Calculated properties

Within r²SCAN on HSE06 geometries, a substitutional beryllium impurity at the silicon site in 3C-SiC in F-43m (3C polytype, charge -1, spin 1/2, about C3v symmetry, nucleus: Si with 4 C at 1.86 to 1.90 Å, 4.87 Å from the atom with the most spin, mean of 3 alike) (remark: the isotropic part lacks core polarization) is found to have an isotropic ²⁹Si hyperfine parameter A_iso of -5.31 MHz and a ²⁹Si anisotropic hyperfine parameter b (with A∥ = a + 2b) of -1.71 MHz.